Computed values

* V3BC in Cmcm: LDA (remark: doubtful: it includes the strain energy of another functional's geometry) ΔH_mix relative to V3C2 (Cmcm) and V3B2 (Cmcm) -147.3 meV atom⁻¹